At the DFT (PBEsol) level, a slab cut parallel to the (110) plane of molybdenum phosphide (t ≈ 8 Å, outermost P atoms replaced with As) shows a vacuum work function of 4.5 eV.
According to DFT (PBEsol), the (100) face of CaMgCu (P4/nmm) (slab thickness = 4.2 Å) has a vacuum work function of 2.8 eV.
According to DFT (r2SCAN), a (010) film of Ir2Pt (about 12 Å thick, with Cu for the outermost Ir) has a vacuum work function of 5.0 eV.
According to DFT (PBEsol), the (110) face of L21 TiCu2Al (slab thickness = 4.2 Å) has a vacuum work function of 4.4 eV.
At the DFT (r2SCAN) level, a slab cut parallel to the (110) plane of AuAg6Zn2 (slab thickness of about 11 Å, indexed in the ordered cell, Ag atoms nearest the surface replaced with Cu) (remark: doubtful: the cells may differ in a second way, such as a distortion that only some of them made, so their differences needn't come from the stated change) shows a vacuum work function of 4.5 eV.
At the DFT (r2SCAN) level, the (100) surface of Zr4TiIn3 (I4/mmm) (4.3 Å film) shows a vacuum work function of 3.8 eV.
At the r2SCAN+D3(BJ) level, a sheet of PtPd2Te3Se3 (R3) (2 layers) (remark: doubtful) shows a vacuum work function of 4.5 eV.
At the r2SCAN+rVV10 level, the (100) surface of Rh8Pd (I4/mmm) (8.0 Å film) shows a vacuum work function of 4.4 eV.
According to DFT (r2SCAN), a slab cut parallel to the (100) plane of Pd8Ag (~8 Å thick ({110} of the parent cubic lattice)) has a vacuum work function of 4.6 eV.
At the DFT (r2SCAN) level, the (010) face of La6CuSe5 (C2/m) (slab thickness = 19.1 Å) shows a vacuum work function of 2.6 eV.
At the DFT (r2SCAN) level, the (10-11) surface of Mg4YCu2 (R-3m) (8.1 Å film) shows a vacuum work function of 3.7 eV.
According to DFT (r2SCAN), the (110) face of TaAu2Cu (P4/mmm) (slab thickness = 6.2 Å) has a vacuum work function of 4.7 eV.
According to DFT (r2SCAN), the (100) surface of UPb2 (Cmmm) (9.0 Å film) has a vacuum work function of 3.9 eV.
According to DFT (PBEsol), a slab cut parallel to the (001) plane of ZrWSi (slab thickness of about 8 Å, indexed in the ordered cell, Zr atoms nearest the surface replaced with Ti) has a vacuum work function of 4.5 eV.
According to DFT (r2SCAN), the (101) face of SrCu4Sn2 (I4/mcm) (slab thickness = 5.6 Å) has a vacuum work function of 3.8 eV.
At the hybrid DFT (HSE06) level, the (001) surface of Hf2Ni3Cu4 (C2/m) (18.1 Å film) shows a vacuum work function of 4.5 eV.
At the DFT-LDA level, the (101) face of Y4ScAg5 (P4/mmm) (slab thickness = 10.3 Å) shows a vacuum work function of 3.8 eV.
At the hybrid DFT (HSE06) level, the (110) face of MgLa2Al (Fm-3m) (slab thickness = 13.5 Å) shows a vacuum work function of 3.4 eV.
According to DFT (r2SCAN), the (10-10) surface of Ta2Ni3Al (P63/mmc) (12.6 Å film) has a vacuum work function of 4.3 eV.
According to DFT (PBEsol), the (010) face of Sc6Au5Ag (Cmmm) (slab thickness = 21.5 Å) has a vacuum work function of 3.7 eV.
At the DFT (r2SCAN) level, a slab cut parallel to the (110) plane of TiAuZn2 (with a thickness of about 9 Å) shows a vacuum work function of 4.6 eV.
According to DFT (r2SCAN), the (100) face of Sr2MgZnBi4 (I-4m2) (slab thickness = 6.8 Å) has a vacuum work function of 4.0 eV.
At the DFT (r2SCAN) level, the (11-20) face of ScAgGe (P-6m2) (slab thickness = 8.6 Å) shows a vacuum work function of 4.1 eV.
According to DFT (r2SCAN), the (100) face of PdNi4 (I4/mmm) (slab thickness = 8.9 Å) has a vacuum work function of 4.4 eV.
According to DFT (r2SCAN), a slab cut parallel to the (001) plane of Ta2Rh2In (slab thickness of about 8 Å, indexed in the ordered cell, Ta atoms nearest the surface replaced with Mo) has a vacuum work function of 4.3 eV.
According to DFT-LDA, a sheet of NbWS4 (Cm) (2 layers) has a vacuum work function of 6.3 eV.
At the DFT-LDA level, a slab cut parallel to the (010) plane of MoCr (thickness ≈ 11 Å, indexed as {110} in the underlying cubic cell, Ti substituted for the outermost Cr) shows a vacuum work function of 5.0 eV.
According to r2SCAN+rVV10, the (100) face of YHfSb (P4/nmm) (slab thickness = 8.5 Å) has a vacuum work function of 3.8 eV.
At the hybrid DFT (HSE06) level, the (110) face of Co4Pt5Ni (P4/mmm) (slab thickness = 5.7 Å) (remark: doubtful: the cells may be in different spin or electronic states, so their differences needn't come from the stated change) shows a vacuum work function of 4.8 eV.
According to optB88-vdW, the (110) face of Sc3VRu4 (P4/mmm) (slab thickness = 10.9 Å) has a vacuum work function of 4.3 eV.
At the DFT (r2SCAN) level, the (101) face of MoFe2Pt3 (P4/mmm) (slab thickness = 10.5 Å) shows a vacuum work function of 4.7 eV.
At the r2SCAN+SOC level, the (001) face of Mg4CuGa (C2/c) (slab thickness = 4.8 Å) shows a vacuum work function of 3.5 eV.